Task: estimate the r²SCAN result for a pair of substitutional titanium (replacing niobium) and interstitial oxygen atoms in niobium (Im-3m, No. 229) (108-site supercell, pair separation 2.15 Å, 4 common host neighbors, O coordinated by 5 Nb) (remark: not checked against measurements).
Answer: binding energy (positive for attraction) 0.209 eV